DFT results

Ca on Ga's site next to Cl on O's site in beta-Ga2O3 (space group C2/m) (charge +2, spin 1, on the Ga site with 4 O at a mean 1.84 Å and the O site with 3 Ga at a mean 1.91 Å, about C1 symmetry, nucleus: Ga with 4 O at 1.81 to 1.89 Å, 1.89 Å from the atom with the most spin) was studied in HSE06 (remark: the isotropic part lacks core polarization), where its ⁶⁹Ga isotropic hyperfine coupling equals -30.9 MHz and its dipolar hyperfine coupling T(⁶⁹Ga) (A∥ = A_iso + 2T) equals -0.62 MHz.

Within r²SCAN+rVV10, a bilayer of GaSe-type GaInSe2 (Se-Ga-In-Se from the bottom) on ZrSe2 with its upper layer shifted 5/6 of the cell's long diagonal from AbC CaaC stacking (sites lettered from the bottom, anions in capitals, strained to a common lattice, AbC AbbA is at 1/3) (remark: not checked against measurements) is found to have an energy relative to AbC AbbA stacking of 54.77 meV per unit cell, an interlayer distance between facing atomic planes of 3.548 angstrom and an electrostatic potential offset between vacuum plateaus (top minus bottom) of -194.2 mV.